Calculated properties

[DFT (r2SCAN)] CdGeNP (space group P3m1), at 2 GPa: calculated direct band gap = 0.795 eV
[DFT (r2SCAN)] alpha-Cr₂O₃: maximum site-projected spin moment = 2.748 μ_B [lab value: ordered moment 2.76 μB (corundum, for Cr, extrapolated to 0 K)]
[DFT (PBE)] orthorhombic Fe₂Co₂PtNi (space group Amm2, No. 38), ε_biax = -1% in the (001) plane: V/N = 12 Å³ per atom
[PBE+D3(BJ)] cubic KAgSnF₆ (space group F-43m, No. 216): ΔHf = -2.3 eV/atom
[SevenNet-l3i5 (machine-learned potential)] monoclinic NbBiO₅ (space group Cc, No. 9) (remark: without LO-TO splitting): top zone-centre optical mode = 861 cm-1
[AM05] rhombohedral ordered Sc₀.₅In₀.₅N (space group R-3m, No. 166), ε_biax = -0.75% in the (0001) plane: lowest optical-branch frequency at the BZ center (negative for an imaginary mode) = 140.0 cm-1
[DFT (r2SCAN)] hexagonal Ti₂Al₃C₄ (space group P6₃/mmc, No. 194), using the Hf₂Al₃C₄ cell parameters: density of states N(E) averaged over approximately EF ± 0.4 eV = 0.174 states/eV per atom
[DFT (r2SCAN)] NbMoPt2 (space group Pm): shortest Nb nearest-neighbour distance = 2.720 Å, maximum first-shell bond length around niobium = 2.939 Å